First-principles data

Mg3CdO4 (space group Pm-3m), -2% biaxial strain in the (001) plane
functional: PET-OMat-S (machine-learned potential)
energy relative to the unstrained cell: 7.276 meV/atom
mean in-plane stress, positive in tension: -5.582 GPa